First-principles data

With r²SCAN, we obtain for NaAgP2O6 in C2/c a heat of formation of -2.03 eV per atom.
Calculations on AuSCl3 in C2/c with r2SCAN+rVV10 yield a heat of formation of -0.29 eV per atom.
Calculations on Ni3Rh3Ga in R-3 with r²SCAN yield a heat of formation of -0.14 eV per atom.
Calculations on the Mg-Rh-Bi compound MgRh2Bi2 in Pmmn with r²SCAN yield a heat of formation of -0.26 eV per atom.
Calculations on scandium gallium germanide (Sc2GaGe2) in P4/mbm with r²SCAN yield a heat of formation of -0.67 eV per atom.
Calculations on KAg2RuBr8 in P-1 with r2SCAN+rVV10 yield a heat of formation of -0.61 eV per atom.
With r²SCAN, we obtain for Er3NiAl3Ge2 in P-62m a heat of formation of -0.82 eV per atom.
Calculations on AgS2IO8 in C2/m with r2SCAN+rVV10 yield a heat of formation of -0.99 eV per atom.
With r2SCAN+U, we obtain for magnesium iron tin oxide (MgFeSnO4) in Imma a heat of formation of -2.11 eV per atom.
Calculations on HgInSeI in P3m1 with r2SCAN+rVV10 yield a heat of formation of -0.47 eV per atom.
With r²SCAN, we obtain for TbP5O14 in P21/c a heat of formation of -2.54 eV per atom.
With r²SCAN, we obtain for the Pd-Au-In compound PdAu2In2 in R-3m a heat of formation of -0.27 eV per atom.
Calculations on the Zr-Ir compound Zr4Ir3 in R-3m with r²SCAN yield a heat of formation of -0.82 eV per atom.
Calculations on NaCoF3 in Cmcm with r2SCAN+U yield a heat of formation of -2.62 eV per atom.
With r²SCAN, we obtain for the Sc-Pd-Cu-Al compound Sc2PdCuAl4 in Amm2 a heat of formation of -0.66 eV per atom.
Calculations on the Rh-Pd-In compound RhPd4In5 in P4/mmm with r²SCAN yield a heat of formation of -0.55 eV per atom.
With r²SCAN, we obtain for palladium bismuth telluride (Pd8Bi2Te) in C2/m a heat of formation of -0.24 eV per atom.
Calculations on the Mo-Cu-Ga compound Mo2CuGa5 in P-4m2 with r²SCAN yield a heat of formation of -0.19 eV per atom.
With r²SCAN, we obtain for ScZn2Ga3 in Cmmm a heat of formation of -0.29 eV per atom.
With r²SCAN, we obtain for sodium strontium thorium fluoride (Na2SrThF8) in I-4m2 a heat of formation of -3.93 eV per atom.
With r²SCAN, we obtain for Nb4Cr2C3P3 in C2/c a heat of formation of -0.64 eV per atom.
Calculations on iron tantalum sulfide (FeTa2S4) in P-3m1 with r2SCAN+rVV10 yield a heat of formation of -1.03 eV per atom.
With r²SCAN, we obtain for magnesium ruthenium fluoride (MgRuF6) in P-31c a heat of formation of -2.67 eV per atom.
Calculations on RbPt2S3 in R-3m with r²SCAN yield a heat of formation of -0.82 eV per atom.
With r²SCAN, we obtain for Ba7Mg2Au2 in Cmmm a heat of formation of -0.27 eV per atom.
With r²SCAN, we obtain for barium rhodium phosphide (BaRh5P2) in Immm a heat of formation of -0.73 eV per atom.
With r2SCAN+rVV10, we obtain for C15H15Hf in P63/m a heat of formation of -0.03 eV per atom.
With r²SCAN, we obtain for lanthanum aluminum germanide (La2AlGe2) in C2/m a heat of formation of -0.82 eV per atom.
Calculations on the Cu-Al compound Cu5Al in P-62m with r²SCAN yield a heat of formation of -0.14 eV per atom.
With r²SCAN, we obtain for scandium zinc germanide (Sc6Zn5Ge) in Cmmm a heat of formation of -0.48 eV per atom.
With r²SCAN, we obtain for the Y-Au-Ga compound Y2AuGa3 in Fmmm a heat of formation of -0.82 eV per atom.
Calculations on the Ca-Au-In compound Ca3Au3In in Pnma with r²SCAN yield a heat of formation of -0.82 eV per atom.